Computed values

According to r2SCAN+rVV10, Li3Ge4Br11 in P-1, triclinic has a calculated band gap of 2.62 eV.

At the HSE level, CsWO2F3 in Ima2, orthorhombic shows a calculated band gap of 5.94 eV.

According to r²SCAN, Na2NiAs2 in Cmcm, orthorhombic has a calculated band gap of 0.00 eV.

At the HSE level, KMoO2(AsO4) in Fddd, orthorhombic shows a calculated band gap of 4.18 eV.